{"compound": "Sr3GeO5", "space_group": "P-43m", "system": "neutral Sr vacancy, 36-atom cell, from the pure elements", "method": "MACE-MPA-0+D3(BJ) (machine-learned potential)", "E_form [eV]": 6.41}
{"compound": "ordered InAs0.8Sb0.2", "space_group": "Cm", "system": "In_i⁰ defect, calculated in a cell of 30 atoms", "method": "DFT-HSE06", "computed E_LUMO − E_HOMO [eV]": 0.000}
{"compound": "NiAs-type AlAs", "space_group": "P63/mmc", "method": "DFT-HSE06", "N(E) within ~0.4 eV of EF [states/eV per atom]": 0.148}
{"compound": "NiCu", "space_group": "I4_1/amd", "method": "DFT-HSE06", "N(E) within ~0.2 eV of EF [states/eV per atom]": 0.358, "average Fermi velocity [10⁵ m/s]": 3.754}